Simulation summary

Q: What does PBE0-D3(BJ)/SMD//B3LYP-D4 give for the aqueous cleavage of the Si-Si bond of Si(OH)-Si across the dimer of a nine-atom cage cut from Si(100) and capped with H (a cluster model of silicon) by water (3 further explicit waters, in pure water, direct path with no adduct) (remark: this method missed its lab check; a lower path may exist)?
A: The Gibbs energy of activation at 25 °C taken as the largest increase from the reactants or any preceding minimum is 71.8 kJ mol⁻¹ and the common logarithm of the transition-state theory (TST) rate per bond per second in pure water at 25 °C is 0.2.

Q: What does r2SCAN+rVV10 give for the reaction [C5H14NSi]* + RuCpEt(CO)2 → Et* + [C5H14NSi]Ru(C5H5)(CO)2* (RuCpEt(CO)2 = dicarbonyl(cyclopentadienyl)(ethyl)ruthenium) at a full inhibitor layer of (dimethylamino)trimethylsilane (bound by SiMe3(NMe2) → SiC5H14N* + ½ H2; 1.9 per nm²) on clean Ru(0001) (1.57 nm² cell) (remark: not checked against measurements; from a constrained structure, not a true saddle)?
A: The transition-state energy relative to the separated reactants is 2.83 eV and the activation barrier from the adsorbed state is 3.41 eV.

Task: estimate the r2SCAN+rVV10 result for AbA BcB CaC AbA BcB CaC AbA BcB-stacked 8-layer WS₂ (sites lettered from the bottom, anions in capitals) (remark: not checked against measurements).
Answer: valence band edge E_v at the zone centre relative to the vacuum above the top surface -5.409 eV, projected weight of the highest-energy valence band state on layer 1 from the bottom 0.00 %, projected weight of the highest-energy valence band state on layer 2 from the bottom 0.00 %, projected weight of the highest-energy valence band state on layer 3 from the bottom 0.00 %, projected weight of the highest-energy valence band state on layer 4 from the bottom 2 % and projected weight of the highest-energy valence band state on layer 5 from the bottom 12 %

Q: What does r2SCAN + a Boltzmann size-effect model give for alpha-tungsten carbide ((0001) top surface, current in that plane and perpendicular to [11-20], single crystal with fully diffuse surfaces) (remark: not checked against measurements; its bulk resistivity comes from a calculation that missed its lab check)?
A: The electrical resistivity at T = 295 K for a square cross-section interconnect line with 5 nm width is 55.8 uOhm cm, the electrical resistivity at T = 295 K for a square cross-section interconnect line with 10 nm width is 34.9 uOhm cm and the electrical resistivity at T = 295 K for a square cross-section interconnect line with 20 nm width is 23.8 uOhm cm.

Task: estimate the r2SCAN+rVV10 result for MeSO3H adsorbed on bare α-MoO3(010) (coverage 0.77 per nm², intact).
Answer: E_def(surface) 0.08 eV, adsorbate deformation energy 0.02 eV, interaction energy between the deformed adsorbate and the deformed surface -0.71 eV and change in nonlocal dispersion energy on adsorption -0.28 eV

Task: estimate the HSE06-D3(BJ)//r2SCAN+rVV10 result for the etch step *Ga + *OH + HCl(g) → *Ga-Cl + H2O(g) (HCl turning OH into H2O) on hydroxylated β-Ga2O3(010), with 5.8 terminal OH and 5.8 bridging OH per nm² (1.37 nm² cell) (remark: not checked against measurements; no saddle was found).
Answer: overall E_a (max. rise from any state to a later one, incl. desorption) 0.76 eV

Task: estimate the HSE06 + Boltzmann transport with a constant mean free path result for La6Ge3I5 (C2/m) (r2SCAN structure, axes b < c < a) (remark: the same calculation in r2SCAN missed its lab check; without dispersion, so weakly bound layers or chains may lie too far apart; so anisotropic that a polycrystal's value can lie far from the mean).
Answer: Hall carrier density at 295 K from the absolute value of the average Hall coefficient 0.227 ×10²² cm⁻³ and Hall mobility per nm of mean free path at 295 K 3.73 cm2/V·s

Q: What does transition-state theory with Eckart tunneling on PW6B95-D3(BJ)//ωB97X-D3(BJ) give for the gas-phase reaction MoF6 + cyclo[NHSiH2NHSiH2] → Mo(cyclo[NSiH2NHSiH2])F5 + HF (second reactant: a molecular model of a silazane ring of two Si; surface modeled: silicon nitride) (remark: not checked against measurements; a structure keeps a stray imaginary mode)?
A: The base-10 logarithm of the limiting high-pressure rate constant k_∞ in cm³ molecule⁻¹ s⁻¹ at 100 °C is -23.1, the base-10 logarithm of the limiting high-pressure rate constant k_∞ in cm³ molecule⁻¹ s⁻¹ at 200 °C is -21.3, the base-10 logarithm of the limiting high-pressure rate constant k_∞ in cm³ molecule⁻¹ s⁻¹ at 300 °C is -20.1 and the base-10 logarithm of the limiting high-pressure rate constant k_∞ in cm³ molecule⁻¹ s⁻¹ at 400 °C is -19.3.

Q: What does r²SCAN give for a Zn atom (bonded to 4 O; 3.43 Å from the defect) at an O vacancy holding two H (charge 0; as two H on metals; the missing O was bonded to 3 In and 1 Zn; nearest metals Zn at 1.9 Å, In at 2.2 Å, In at 2.2 Å, In at 2.3 Å and Ga at 3.1 Å) in amorphous InGaZnO4 (cooled at 3 K/ps) (remark: such values missed their lab check; a learned potential made the glass)?
A: The C_Q(⁶⁷Zn) is 41.3 MHz and the electric-field-gradient (EFG) asymmetry η is 0.57.

Task: estimate the HSE06 on r2SCAN geometries result for an O atom (bonded to 3 Zn; to 4 Zn without the defect; 1.61 Å from the defect) at interstitial H (charge -1; as a hydroxyl; nearest metals Zn at 2.3 Å, Zn at 2.3 Å, Zn at 2.6 Å, Zn at 2.7 Å and Zn at 2.9 Å) in amorphous In-Zn-O with In:Zn = 1:5 (remark: such values missed their lab check; a learned potential made the glass; it may ionize in a larger cell; metals trap two of the electrons, and in HSE06 such forms are almost never as stable as charge +1; the sign means little, as η is near 1).
Answer: C_Q(¹⁷O) 3.50 MHz

Q: What does LC-ωPBE-D3(BJ)/SMD//B3LYP-D4 give for NH₃-mediated Sn–O bond scission in aqueous Sn(CH₃)(OH)₂-OSn(OH)₂CH₃ (a molecular model of a tin-oxo photoresist) (3 further explicit waters, etchant at 1 mol/L, a path on which the metal first binds the new group) (remark: this method missed its lab check; includes the metal's uptake of water; the metal may hold too few waters; forms with a further bridge, which can be much lower, were left out)?
A: The Gibbs free energy of association of the separated reactants into the reactant complex at 25 °C is 4.8 kJ mol⁻¹, the first transition-state free energy referenced to the reactants at infinite separation (tin–nitrogen bond formation, 25 °C) is 20.8 kJ mol⁻¹, the Gibbs energy change at 25 °C from the separated reactants to the first intermediate (bond uncleaved, metal bearing a new group other than water) is -9.1 kJ mol⁻¹, the TS2 free energy vs. free reactants (2 H transfers, 25 °C) is 11.6 kJ mol⁻¹, the ΔG of the second intermediate vs. separated reactants (bond intact, new ligand other than H2O on the metal, 25 °C) is -30.7 kJ mol⁻¹ and the free energy of the third transition state (Sn-O bond breaking) with respect to the isolated reactants at 25 °C is -4.2 kJ mol⁻¹.

Q: What does r²SCAN give for GaAs (space group F-43m) doped with 6.9×10²⁰ cm⁻³ C occupying 3.12% of the Ga sublattice (periodic array of neutral dopants, at the undoped r2SCAN lattice)?
A: The mean lattice strain Δa/a on cell relaxation is -0.423 % and the ratio of linear lattice strain to dopant concentration, ε/N is -6.16 Å3.

Task: estimate the transition-state theory on optB88-vdW//r2SCAN+rVV10 result for tetrakis(tert-butoxo)hafnium adsorbed on a full inhibitor layer of ethanol (bound by EtOH → C2H5O* + ½ H2; 6.7 per nm²), less one molecule per cell, on clean W(110) (1.48 nm² cell) (remark: not checked against measurements; the reference layer relaxed to a lower form; with estimated vibrations).
Answer: Arrhenius activation energy of molecular desorption at 250 °C 1.09 eV, log10(k_des/s⁻¹) for molecular desorption at 150 °C 7.9, log10(k_des/s⁻¹) for molecular desorption at 250 °C 10.4 and log10(k_des/s⁻¹) for molecular desorption at 350 °C 12.0

Task: estimate the r2SCAN+rVV10 result for one He atom on free-standing pristine monolayer InSe (in its physisorption well).
Answer: out-of-plane distance from the sheet's midplane 5.87 Å, Bader charge q on the He atom 0.00 e, shortest distance between the guest He and the Se atoms of the sheet 3.83 Å, maximal single-atom displacement in the host sheet 0.00 Å and net spin magnetisation 0.00 Bohr magnetons

Task: estimate the rev-vdW-DF2//r2SCAN+rVV10 result for the reaction [C5H7O2]* + HfCl4 → Cl* + [C5H7O2]HfCl3* at a full inhibitor layer of acetylacetone (enol) (bound by Hacac + OH* → C5H7O2* + H2O; 3.1 per nm²) on a-Ta₂O₅ with an OH site density of 4.7 sites/nm² (1.27 nm² cell) (remark: not checked against measurements; from a constrained structure, not a true saddle; one patch of a glass that a learned potential made; the slab has a lower form; the top may be a constrained point on the way into the layer).
Answer: transition-state energy relative to the separated reactants -0.29 eV

Q: What does transition-state theory on r2SCAN+rVV10 (no better than guessing on published processes) give for the initial uptake of (cyclopentadienyl)tris(dimethylamido)hafnium after the inhibitor butanoic acid (100 Pa; a full layer wherever it stays) on pair of bare Ru(0001) and, as its reference, amorphous HfO₂ with 6.7 OH/nm² (precursor at 10 Pa) (remark: this method missed its lab check on sticking probabilities; first steps on ideal surfaces, not a film's selectivity; one patch of a glass that a learned potential made; this approach missed its lab check on selectivity; uptake on HfO2 may be too low; uptake on Ru(0001) is rough)?
A: The log10 of the uptake rate ratio of Ru(0001) to HfO₂ at 150 °C is -30.9 and the log10 of the uptake rate ratio of Ru(0001) to HfO₂ at 250 °C is -24.9.

Task: estimate the RPBE on r2SCAN+rVV10 geometries result for isolated Pd atom on defective free-standing ML GaS (one V_S, upper face) (remark: not checked against measurements; from below, a trap on the path costs more to leave).
Answer: penetration barrier from above, relative to the landing site 2.96 eV and ΔE‡ for upward passage through the sheet, relative to the landing site on the lower face 0.65 eV

Q: What does ωB97M-V/SMD//B3LYP-D4 give for aqueous Si-N bond rupture in the Si(OSiH₃)₃-NHSiH₃ cluster model of Si oxynitride with HF as the etching species (3 further explicit waters, etchant at 1 mol/L, associative path) (remark: this method missed its lab check; the change with temperature is unreliable; ωB97M-V's Si-N barriers are far below those from measured etch rates)?
A: The Gibbs energy of activation at 80 °C taken as the largest increase from the reactants or any preceding minimum is 69.6 kJ mol⁻¹ and the base-10 logarithm of the per-bond Eyring rate in s⁻¹ at 80 °C and an etchant concentration of 1 mol L⁻¹ is 2.6.

Q: What does RPA+rSE@PBEsol//r2SCAN+rVV10 give for MoO2Cl2 adsorbed on Si(100)-(2×1), with one H on each dimer atom (coverage 0.85 per nm², intact) (remark: not checked against measurements; at best metastable, as a reacted form is lower in r2SCAN+rVV10)?
A: The electronic adsorption energy ΔE_ads, exothermic negative is -0.52 eV.

Q: What does r2SCAN+rVV10 give for the reaction Si-O + HCl → Si-Cl + H-O of one molecule with one Si-O bond in Si₂N₂O (amorphous) (at one 1.63 Å bond picked for a low transition state, with the attacked Si bonded to 3 O and 1 N, and the leaving O to 2 Si at an angle of 122° to the bond) (remark: a learned potential made the glass)?
A: The ZPE correction to the energy of the reactant complex (relative to the isolated molecule and pristine glass) is 0.06 eV.

Q: What does PBE0-D3(BJ) give for the gas-phase reaction GaH2(OSiMe3) → GaH + SiMe3(OH)?
A: The magnitude of the imaginary frequency at the transition state is 1496 cm⁻¹, the Ga···H separation in the TS structure for the bond undergoing scission is 1.626 Å, the Ga···O separation in the TS structure for the bond undergoing scission is 1.993 Å and the O···H separation in the TS structure for the nascent bond is 1.384 Å.

Q: What does r²SCAN give for rhombohedral Al₂O₃ (aluminum oxide) (R3̄c) (corundum-type structure, in compression along [0001], other stresses relaxed) (remark: past the first instability in r2SCAN)?
A: The minimum phonon frequency over q-points commensurate with a small supercell at a compressive strain of 24% (excluding acoustic modes at Γ, imaginary given as negative) is 4.64 THz, the minimum phonon frequency over q-points commensurate with a small supercell at a compressive strain of 26% (excluding acoustic modes at Γ, imaginary given as negative) is 1.62 THz and the minimum phonon frequency over q-points commensurate with a small supercell at a compressive strain of 30% (excluding acoustic modes at Γ, imaginary given as negative) is -5.44 THz.

Task: estimate the r²SCAN result for one impact of a neutral 4 eV Xe atom on clean Pt(111) (incident at 45° from the normal, on a line that passes 1.17 Å from Pt at the top and 1.94 Å from Pt at the top, slab at 0 K, at the moment of the greatest force on the projectile) (remark: not checked against measurements; one trajectory, not a mean).
Answer: E_pot − E_pot(slab at rest, projectile at ∞) 1.82 eV

Q: What does r2SCAN+rVV10 give for rearranged bare monoclinic HfO₂(001) after replacement of 8.5 O/nm² with 2 F each (1.05 nm² cell) (remark: a rebuilt layer, which a real surface needn't reach; from a provisional projection)?
A: The ICOHP_avg,before of retained Hf–O back bonds for surface Hf that ends up bonded to 4 added F is -4.25 eV and the ICOHP_avg,after of retained Hf–O back bonds for surface Hf coordinated by 4 added F is -4.19 eV.

Task: estimate the scalar-relativistic r2SCAN result for an isolated neutral Ca–Tl atom pair (lowest electronic state found).
Answer: highest occupied molecular orbital (HOMO) energy at r = 0.7 Å -3.73 eV, highest occupied molecular orbital (HOMO) energy at r = 0.8 Å -2.75 eV, highest occupied molecular orbital (HOMO) energy at r = 0.9 Å -3.40 eV, highest occupied molecular orbital (HOMO) energy at r = 1 Å -3.41 eV, highest occupied molecular orbital (HOMO) energy at r = 1.1 Å -3.35 eV and highest occupied molecular orbital (HOMO) energy at r = 1.2 Å -3.23 eV

Q: What does PBE0-D3(BJ)//ωB97X-D3(BJ) give for the gas-phase dissociative ionization e⁻ + Y(OMe)3 → Y(OMe)2⁺ + OCH3 + 2 e⁻ (remark: not checked against measurements)?
A: The thermodynamic threshold energy at 0 K is 9.95 eV.

Task: estimate the HSE06 ΔSCF result for an added S atom (bonded to 1 H at 1.34 Å and 1 Si at 2.12 Å with an angle of 100°; 0.7 Å into the amorphous SiO2 from the interface) at a Si dangling bond (backed by three Si, a model of the Pb1 centre) with added SH (charge 0; 0.4 Å into the amorphous SiO2 from the interface) in a stack of SiO₂-on-silicon system with (001) substrate orientation (remark: atoms' shifts narrowly missed their lab check; one small model of the interface).
Answer: S 2p3/2 core-level binding energy referenced to the Si VBM, calibrated against one measured line 161.74 eV

Task: estimate the transition-state theory on rev-vdW-DF2//r2SCAN+rVV10 result for the reaction [C2H3O2]* + Ru(EtCp)2 → EtCp* + [C2H3O2]Ru(EtCp)* (Ru(EtCp)2 = bis(ethylcyclopentadienyl)ruthenium) at a full inhibitor layer of acetic acid (bound by AcOH → C2H3O2* + ½ H2; 6.7 per nm²) on clean Cu(111) (1.48 nm² cell, gas at 10 Pa) (remark: not checked against measurements; a surface atom is drawn up, over an unknown barrier; from a constrained structure, not a true saddle; with estimated vibrations).
Answer: Arrhenius activation energy of the reaction from the adsorbed state at 250 °C 4.36 eV, log10 of the forward rate constant from the adsorbed state (s⁻¹) at 250 °C -28.2 and log10 of the reaction probability at 250 °C -43.7

Q: What does RPBE give for the hop of a host Al atom into an adjacent Al vacancy in orthorhombic HfAl (Cmcm) (4.18 Å jump with fractional vector 1, 0.14, 0.5) (remark: not checked against measurements; another atom leaves its site on the way)?
A: The activation barrier for the jump is 4.58 eV.

Task: estimate the HSE06 + a hydrogenic model with r2SCAN's band mass result for Cᵢ in rhombohedral germanium monotelluride (remark: a lower state may be missing; spin-orbit coupling matters here, and is left out; this method missed its lab check).
Answer: (-/0) thermodynamic transition level above the valence band edge 0.00 eV, (-/0) thermodynamic transition level below the conduction band edge 0.72 eV, (2-/-) thermodynamic transition level above the valence band edge 0.00 eV and (2-/-) thermodynamic transition level below the conduction band edge 0.72 eV

Q: What does HSE06 give for Co_Ga in zinc-blende gallium(III) phosphide (in its lowest form at each charge) (remark: not checked against measurements)?
A: The E_f(strained) − E_f(unstrained) for q = -1 at E_F = E_VBM, hydrostatic ΔV/V_0 = -1.5% is -20 meV, the E_f(strained) − E_f(unstrained) for q = -1 at E_F = E_VBM, hydrostatic ΔV/V_0 = +1.5% is 18 meV, the ΔE_f at -2% biaxial strain in the (001) plane, lowest-energy defect orientation, q = -1, E_F = E_VBM is -121 meV, the ΔE_f at +2% biaxial strain in the (001) plane, lowest-energy defect orientation, q = -1, E_F = E_VBM is -116 meV, the ΔE_form (-1% strain, uniaxial stress ∥ [110], q = -1, E_F at VBM, most stable orientation) is -68 meV and the ΔE_form (+1% strain, uniaxial stress ∥ [110], q = -1, E_F at VBM, most stable orientation) is -28 meV.

Q: What does r2SCAN+rVV10 give for one Co atom on free-standing monolayer 1T-SnS2 with one S vacancy in the upper face (where it lands from above)?
A: The Co Bader charge is 0.44 e, the site-projected moment of Co (Hirshfeld scheme) is 1.33 Bohr magnetons, the M_tot is 1 Bohr magnetons, the shortest Co-S distance is 2.14 Å and the shortest Co-Sn distance is 2.40 Å.